a-HfO₂ slab with 6.7 surface OH per nm², reaction [C6H5FN]* + HfCl4 → Cl* + [C6H5FN]HfCl3 at a full inhibitor layer of FC6H4NH2 (bound by FC6H4NH2 + OH* → C6H5NF* + H2O; 3.3 per nm²), less one molecule per cell,, 1.19 nm² supercell; optB88-vdW//r2SCAN+rVV10 (remark: not checked against measurements; in the adsorbed product the ligand only bridges to the surface; one patch of a glass that a learned potential made); reaction energy (from the separated reactants to the adsorbed products): -1.60 eV
TiN(111), with a full layer of NH in the places of the next N, MoOCl4 adsorbed, 0.93 nm² cell; optB88-vdW//r2SCAN+rVV10 (remark: not checked against measurements; crowded by its periodic images; the adsorbed molecule is an ion); molecular adsorption energy (negative if bound): -2.58 eV
amorphous SiO2 with 4.1 OH per nm², HfCl4 adsorbed on a full inhibitor layer of octylphosphonic acid (bound by OctPO3H2 + OH* → PC8H18O3* + H2O; 4.1 per nm²), 1.45 nm² cell; transition-state theory on r2SCAN+rVV10 (remark: not checked against measurements; one patch of a glass that a learned potential made; the slab has a lower form; with estimated vibrations); Arrhenius activation energy of molecular desorption (250 °C): 0.37 eV; log10 of the prefactor of molecular desorption in s⁻¹ (250 °C): 16.5; log10 of the rate constant of molecular desorption in s⁻¹ (150 °C): 12.0; log10 of the rate constant of molecular desorption in s⁻¹ (250 °C): 12.9
pristine Cu(111), reaction Ru(tmm)(CO)3 → Ru(CO)3* + tmm* (Ru(tmm)(CO)3 = tricarbonyl(trimethylenemethane)ruthenium), 0.88 nm² supercell; optB88-vdW//r2SCAN+rVV10 (remark: r2SCAN+rVV10 missed its lab check on barriers; crowded by its periodic images; the saddle covers only part of the step; the saddle may be that of another motion); transition-state energy (relative to the separated reactants): -0.10 eV; largest barrier from a minimum on the path itself: 0.43 eV
pristine Ru(0001), reaction [C2H3O2]* + CoCp2 → C5H5* + [C2H3O2]Co(C5H5)* (CoCp2 = bis(cyclopentadienyl)cobalt) at a full inhibitor layer of acetic acid (bound by AcOH → C2H3O2* + ½ H2; 7.6 per nm²), 1.57 nm² supercell; rev-vdW-DF2//r2SCAN+rVV10 (remark: not checked against measurements; from a constrained structure, not a true saddle); transition-state energy (relative to the separated reactants): 5.23 eV; activation barrier (from the adsorbed state): 5.53 eV
pristine W(110), WOCl4 adsorbed on a full inhibitor layer of butanethiol (bound by BuSH → C4H9S* + ½ H2; 6.1 per nm²), in-plane cell area 1.48 nm², pressure of the gas 10 Pa; transition-state theory on r2SCAN+rVV10 (remark: not checked against measurements; the adsorbed precursor is ionized, so this holds only at about one per cell; with estimated vibrations); log10 of the equilibrium fractional coverage by the intact molecule, ignoring reactions (400 °C): -3.8